Simulation summary

compound  symmetry  case  measured  theory  remark  ΔH_f [eV/atom]
orthorhombic Ta5Nb5Mn2  Pmm2  Pmm2 ordering, 41% unlike pairs  -  MACE-MPA-0 (machine-learned potential)  -  -0.03
rhombohedral dicalcium nitride  R-3m  -  -  rev-vdW-DF2  -  -0.90
monoclinic LaGaSe2  Cm  -  -  PET-OMat-S (machine-learned potential)  -  -1.41
orthorhombic Ru2BC3  Fmm2  -  -  HSE06  -  0.39
orthorhombic LaScPtCoZn4  Amm2  -  -  PBEsol  -  -0.40
tetragonal VCo3  I4/mmm  -  -  PET-OMat-S (machine-learned potential)  -  -0.12
HgF  P63mc  -  Hg2F2 (tetragonal, I4/mmm): formation enthalpy = -485.3 kJ/mol (298 K)  LDA  doubtful: it includes the strain energy of another functional's geometry  -1.03
cubic Pb6SiO8  F-43m  -  -  PBEsol  -  -1.49
trigonal Ti2Sn3S4Se6  P3m1  -  -  rev-vdW-DF2  -  -0.71
RuCo2NiGe4  Pm  -  -  PBEsol  -  -0.30
tetragonal MgSnS2  P4/nmm  -  -  SOGGA  -  -0.89
monoclinic Cu2TiTe3  P21/m  -  -  HSE06+D3(BJ)  -  -0.46